Calculated properties

formula  symmetry  case  method  density of states N(E) averaged over approximately EF ± 0.2 eV [states/eV per atom]
AuAg2S2  I4/mmm  (101) surface, 10.8 Å film  LDA  0.280
Sc5SnBi4  I4/m, #87  (110) surface, 19.8 Å film  r2SCAN  0.339
NbPt2  Immm, #71  (110) surface, 6.8 Å film  PBEsol  0.619
V3Mo2  R-3m, #166  (11-20) surface, 4.2 Å film  HSE06  1.144